Compound & Space group & Functional & Calculated E$_{gap}$ [eV] \\
\hline
Br3 Cl3 Sc2 & R3, rhombohedral & HSE & 4.4 \\